First-principles data

gaseous SbCl2(NEtMe) (name: dichloro(ethylmethylamido)antimony) was studied in CCSD(T)//ωB97X-D3(BJ) (remark: not checked against measurements), where its vertical ionisation energy (VIE) equals 8.77 eV, its EA_adiab equals 1.41 eV and its VDE (anion) equals 2.78 eV.
adsorbed CH3C(CH)CH3 on Si-terminated Mo5Si3(110) was studied in rev-vdW-DF2, where its minimum adsorbate–surface C–Si distance equals 1.85 angstrom, its minimum adsorbate–surface C–Mo distance equals 2.33 angstrom and its C–C bond length in the adsorbate equals 1.53 angstrom.
A Cl atom (in ClMoO2; bonded to Mo) of the adsorbed product of the step MoO2Cl2 → MoO2Cl* + Cl* on clean Co(0001) surface (adsorbed at an areal density of 1.19/nm²) was studied in PBEsol ΔSCF on r2SCAN+rVV10 geometries (remark: its lab check passed, but had no case like this; the product may have lower forms), where its Cl 2p3/2 core-level binding energy relative to E_F (calibrated against one experimental peak) equals 198.52 eV.
Within DFT-HSE06, the Be–N complex (Be(C)–N(C)) in diamond (C) (ground-state configuration in each charge state) (remark: a charge isn't stable at this strain) is found to have an ε(+1/0) − E_VBM at -2% (001) biaxial strain, lowest-energy orientation of -0.090 eV and an ε(+1/0) − E_VBM at +2% (001) biaxial strain, lowest-energy orientation of -0.117 eV.
The B–Si complex (B(Si)–Si(N)) in beta-Si3N4 (charge +1, spin 1/2, on the N site with 3 Si at a mean 1.73 Å, about C1 symmetry, nucleus: B with 3 N at 1.51 to 1.55 Å and 1 Si at 2.17 Å, part of the defect, 2.17 Å from the atom with the most spin) was studied in DFT-HSE06 (remark: in a test radical the isotropic part was over 25% off the all-electron value), where its smallest-magnitude principal value of the ¹¹B hyperfine tensor equals -13.7 MHz, its principal ¹¹B hyperfine coupling constant with the second-largest absolute value equals -14.2 MHz, its largest-magnitude principal value of the ¹¹B hyperfine tensor equals 17.5 MHz and its core-polarization contribution to the ¹¹B isotropic hyperfine coupling constant equals -10.6 MHz.
Within rev-vdW-DF2, the reaction Zn(C2H5)2(g) + 1/2 [NiCl2]2(g) → Ni(s) + ZnCl2(g) + C2H4(g) + C2H6(g) (remark: this method missed its lab check, putting depositions too far uphill) is found to have a ΔE_elec of reaction of -2.36 eV, a free energy change of the reaction at 200 °C, 1 bar of each gas of -3.12 eV, a free energy change of the reaction at 300 °C, 1 bar of each gas of -3.27 eV and a free energy change of the reaction at 400 °C, 1 bar of each gas of -3.41 eV.
Within HISS, a Cu atom occupying a La lattice site (Cu(La)) in hexagonal La2O3 (P-3m1) (total spin moment of 1 μB in the -1 charge state and 0 μB in the -2 charge state) (remark: it has rearranged away from the named sites; such values missed their lab check) is found to have a relaxation energy in charge state -1, from the equilibrium geometry of charge state -2 of 1.75 eV and a relaxation energy in charge state -2, from the equilibrium geometry of charge state -1 of 2.25 eV.
Within HSE06 on r2SCAN geometries, Li interstitial at a threading edge dislocation in hexagonal GaN (P63mc) (Burgers vector 1/3⟨11-20⟩, line along [0001], glide plane (1-100), core structure: 8 ring, one defect per 10.4 Å of line) (remark: not checked against measurements) is found to have a thermodynamically stable defect charge state at the core, midgap Fermi level of 1 e, a most stable charge state in the bulk with the Fermi level at mid-gap of 1 e, a charge transition level ε(+1/0) at the dislocation core, relative to the bulk VBM of 2.20 eV and a charge transition level ε(0/-1) at the dislocation core, relative to the bulk VBM of 2.22 eV.
Within rev-vdW-DF2//r2SCAN+rVV10, the reaction YCl3(N2H4)* + 3 H* (on O) → Y vacancy holding 3 H + YCl3(N2H4)(g) at a top Y atom (originally bonded to 5 O) on bare bixbyite Y2O3(111) surface (1.94 nm² surface cell) (remark: not checked against measurements; a state may be metastable) is found to have an energy change on desorption of the etch product of 6.13 eV.
Within rev-vdW-DF2, Mo(CH2CHCH2)Cp(CO)2 adsorbed on Mo(111) (remark: this method missed its lab check; some starts fell apart, so it may be short-lived) is found to have an adsorption energy E_ads (negative = bound) of -4.90 eV and a formation energy referenced to solid Mo and gas-phase CH4, H2O and H2 of 7.60 eV.
A gain peak (mostly the O-H stretch of weakly hydrogen-bonded OH bonded to Hf and Si) in the infrared difference spectrum (after less before, reacting groups only, field normal to the surface, 20 cm-1 line width) of the step O-HfI3* + NH3 → O-HfI2(NH2)* + HI (earlier: HfI4 binds at O-H and loses I as HI) on hydroxylated (101) face of α-cristobalite SiO2 with 4.9 OH nm⁻² present as single silanols (cell area 1.6 nm²) was studied in r2SCAN+rVV10 (remark: such values missed their lab check in r2SCAN+rVV10; the product may have lower forms), where its ω_harm equals 3649 1/cm.
an extra Ti atom in porous organosilicate glass (SiCOH) with two methyl groups to three Si (averaged over the lowest-energy site in each cell) was studied in DFT-r2SCAN (remark: not checked against measurements; the glass is a bond-switching model), where its charge-state transition level (+/2+) referenced to the VBM equals 2.48 eV and its charge-state transition level (0/+) referenced to the VBM equals 3.56 eV.
CH2C* → CHC* + H* on the Mo/Si-terminated (110) surface of tetragonal MoSi2 was studied in rev-vdW-DF2 (remark: a much lower path may exist), where its breaking C-H bond distance at the TS equals 1.64 angstrom, its magnitude of the imaginary frequency at the transition state in the rigid-slab approximation equals 899 1/cm, its net QTAIM charge on the adsorbate in the transition state equals -1.66 e and its ΔZPE‡ (forward) equals -0.18 eV.
the gas-phase protolysis In(OH)F2 + H2O → In(OH)2F + HF was studied in CCSD(T)//ωB97X-D3(BJ), where its enthalpy change from reactants to products at 298 K equals 17.4 kJ mol⁻¹.
Within r2SCAN+rVV10, the band of the Hf-N stretch of N bonded to two C and Hf (mixed with the rock of CH3 bonded to C; 2 modes per cell) at the reacting site after the step Hf(NEtMe)4 → Hf(NEtMe)3* + NEtMe* on bare Si(100), with buckled dimers (p(2×2)) (1.2 nm² cell) (remark: the product may have lower forms) is found to have an intensity-weighted centroid of the harmonic frequencies of 581 1/cm and an ω_harm (D in place of H) of 505 1/cm.
Within rev-vdW-DF2, atomic I adsorbed on Ni/Si-terminated NiSi(111) precovered with 1.9 acac per nm² (1.54 nm² cell, acac: acetylacetonate) is found to have a Bader charge on the adsorbate (net) of -0.42 e, a ΔΦ (after minus before adsorption) of 0.08 eV and a wavenumber of the stiffest harmonic adsorbate mode of 117 1/cm.
Within DD-PBE0, oxygen vacancy in amorphous mixed In–Ga oxide, metal ratio In:Ga = 1:5 (remark: a learned potential made the glass; not checked against measurements; only 16 of 32 sites gave a value; in r2SCAN it would probably ionise first at most sites; a larger cell would probably lower r2SCAN's barrier at most sites) is found to have a std. dev. over sites of the lowest single-hop barrier for the vacancy to move, charge 0 of 0.66 eV.
A Co atom occupying a Ge lattice site (Co(Ge)) in rutile GeO2 (charge -2, spin 3/2, about D2h symmetry, nucleus: Ge with 6 O at 1.81 to 1.93 Å, 2.84 Å from the atom with the most spin, mean of 2 alike) was studied in DFT-HSE06 (remark: the isotropic part lacks core polarization), where its ⁷³Ge A-tensor principal component with the smallest absolute value equals 2.05 MHz, its principal HFCC A(⁷³Ge), intermediate in magnitude equals 2.30 MHz and its principal component of A(⁷³Ge) with the largest absolute value equals 2.39 MHz.
5-atom Pd cluster on the Ti(0001) surface (best structure from the search, no reaction with the substrate) was studied in RPBE (remark: the same calculation in r2SCAN+rVV10 missed its lab check; a larger cell may hold a lower, longer shape; the slab's magnetism may be an artefact), where its binding energy per atom relative to isolated adatoms (positive = bound) equals 0.05 eV, its binding energy of one atom to the rest of the adsorbed cluster, relative to an isolated adatom (positive if bound) equals 0.10 eV, its binding energy per atom relative to free atoms (positive = bound) equals 4.29 eV and its binding energy relative to separate adsorbed clusters of 3 and 2 atoms (positive if bound) equals 0.03 eV.
Pt on C's site in W2C (P-31m) (the lowest of the inequivalent sites) was studied in DFT-r2SCAN (remark: not checked against measurements), where its Pt impurity formation energy, referenced to bulk Pt and diamond equals 4.63 eV.
Within optB86b-vdW on r2SCAN geometries, a Zn interstitial defect (Zn(i)) in hexagonal TaN (P-6m2) (remark: not checked against measurements) is found to have a solution energy of Zn relative to bulk Zn of 9.50 eV.
cubic SrTiO3 (Pm-3m) with Y on 12.5% of the Sr sites (2.1×10²¹ cm⁻³) (periodic array of neutral dopants, at the undoped r2SCAN lattice, site symmetry m-3m) was studied in DFT-r2SCAN (remark: not checked against measurements; forms that distort the whole host were lower), where its average Y nearest-neighbor distance equals 2.682 angstrom, its Y offset from the regular lattice position equals 0.00 angstrom and its ⟨d_NN⟩ of the replaced atom in the pure host equals 2.762 angstrom.
Ir diffusion via vacancies in orthorhombic TiSi2 (Fddd) (at a Ti lattice site with a paired Ti vacancy, cell axes ordered a < b < c, rich limits bounded by the pure elements or by spontaneously forming vacancies, no competing compounds included) was studied in optB86b-vdW on r2SCAN geometries (remark: the same calculation in r2SCAN missed its lab check; an upper bound; diffusion in real samples may be far faster), where its E_a for diffusion, equilibrium c_v, Ti-rich equals 7.45 eV and its E_a for diffusion, equilibrium c_v, Si-rich equals 5.80 eV.
Within harmonic transition-state theory on rev-vdW-DF2, the reaction Rh(acac)(cod)* → Rh(CH3C(O)CHC(CH2)O)(cod)* + H* on Rh(111) precovered with 11.4 Al per nm² (1.57 nm² cell, acac: acetylacetonate, cod: 1,5-cyclooctadiene) (remark: this method missed its lab check on clean surfaces' barriers; the layer has a lower arrangement that the search missed; the surface itself rearranges; the search may have missed a lower arrangement of the layer; may be too fast, as any rise to the separated fragments isn't counted) is found to have a log10 of the reaction probability per incident gas molecule at 300 °C of 0.0.
Within RPBE//rev-vdW-DF2, the reaction Al(dmap)(CH3)2* → Al(CH3)2* + dmap* on Al/Ni-terminated NiAl(110) precovered with 2.4 dmap per nm² (1.64 nm² cell, dmap: 1-dimethylamino-2-propoxide) (remark: the layer has a lower arrangement that the search missed; the layer rearranges into a higher form than its reference, and a lower one may exist; the reactant is unbound in this method, so this means little) is found to have an E_a from the adsorbed reactant of 2.92 eV.
GaAlAs2 (P-4m2) with Mg on 6.25% of the Al sites (6.8×10²⁰ cm⁻³) (ordered alloy, periodic array of neutral dopants, at the undoped r2SCAN lattice, no spin-orbit coupling) was studied in LAK on r2SCAN geometries (remark: not checked against measurements), where its number of mobile holes per impurity atom equals 1.
Within PBEsol on r2SCAN geometries, In diffusion via vacancies in hexagonal V2AlC (P63/mmc) (Al-site substitutional–vacancy pair, vacancy also on the Al site) (remark: not checked against measurements) is found to have a solute–vacancy binding energy (positive = attractive) of 0.17 eV.
Within DFT-r2SCAN, cubic AlAs (F-43m) (uniaxial deformation normal to the (110) planes, Poisson effect suppressed) (remark: not checked against measurements) is found to have a theoretical strength σ_th without Poisson contraction (uniaxial strain, first Cauchy stress peak) of 16.9 GPa, an engineering strain corresponding to the ideal tensile strength of 27 % and an ideal strength σ_max normalised to the longitudinal elastic modulus of 0.117.
Within DFT-PBEsol, the band of the C-H stretch of CH bonded to two C and O (one mode per cell) at the reacting site before the step O-AlMe(OiPr)* + H2O → O-Al(OH)(OiPr)* + CH4 (earlier: AlMe2(OiPr) monomer binds at O-H and loses Me as CH4) on a-InGaZnO4 surface at a coverage of 6.9 OH/nm² (cell area 1.2 nm²) (remark: not checked against measurements; one small patch, and a learned potential made the glass; rough, from few k-points) is found to have an absolute IR intensity A per cell (E ∥ surface, both directions summed) of 6.3 km/mol.
Within RPBE//rev-vdW-DF2, the dissociation of adsorbed SiHCl3 into adsorbed SiHCl2 and Cl on Co/Si-terminated CoSi(100) with 20.5 preadsorbed Co atoms per nm² (surface cell area 1.17 nm²) (remark: it may split as it lands; further bonds break past the saddle; the reactant is unbound in this method, so this means little) is found to have an E_a from the adsorbed reactant of 0.54 eV.
Pd on Ga's site in zinc-blende GaP (F-43m) (net spin 2 μB at charge +1 and 3 μB at charge 0) was studied in DFT-HSE06 (remark: the spin is unsure), where its charge-state transition level (0/+) referenced to the VBM equals 0.15 eV and its charge-state transition level (0/+) under the CBM equals 2.11 eV.
Within r2SCAN+rVV10, HfO2 in the non-polar Pbcn orthorhombic phase with Sr at 3.12% of the cation sites and O vacancies at 1.56% (charge-compensating) plus 3.12% (uncompensated) of the O sites (fully relaxed Hf31SrO61 supercell, one special quasi-random structure) (remark: not checked against measurements; an electronic state is unsure) is found to have a pseudocubic short-axis length of 4.938 angstrom, a median of the three pseudocubic lattice parameters of 5.189 angstrom and a longest cell edge in the pseudocubic setting of 5.651 angstrom.